First-principles data

BeAlGaTe3Se in P1, #1
functional: PET-OMAD-S (machine-learned potential)
S-wave velocity of the polycrystalline material: 2.220 km/s
elastic-constant Debye temperature T_D: 245.8 K

Ga4Ge2TeSe in I-4
functional: PET-MAD-S 1.6 (machine-learned potential)
S-wave velocity of the polycrystalline material: 2.414 km/s
elastic-constant Debye temperature T_D: 273.4 K

TaRu3AlZn in I4/mmm, #139
functional: MACE-MPA-0 (machine-learned potential)
S-wave velocity of the polycrystalline material: 3.074 km/s
elastic-constant Debye temperature T_D: 417.5 K

ordered NaIn0.5Al0.5Se1.5S0.5 in P1, #1
functional: PET-OMAD-S (machine-learned potential)
S-wave velocity of the polycrystalline material: 1.520 km/s
elastic-constant Debye temperature T_D: 170.2 K

YSO in Cmce, #64
functional: HSE06 hybrid DFT
S-wave velocity of the polycrystalline material: 3.425 km/s
elastic-constant Debye temperature T_D: 446.8 K

Ti2Ir3RhSn2 in C222
functional: PET-MAD-S 1.6 (machine-learned potential)
S-wave velocity of the polycrystalline material: 2.579 km/s
elastic-constant Debye temperature T_D: 342.6 K

YCs2BiSeS3 in Pm, #6
functional: DFT (PBEsol)
S-wave velocity of the polycrystalline material: 2.138 km/s
elastic-constant Debye temperature T_D: 228.6 K

WFe4 in I4/mmm, #139
functional: DFT (PBEsol)
S-wave velocity of the polycrystalline material: 2.763 km/s
elastic-constant Debye temperature T_D: 404.5 K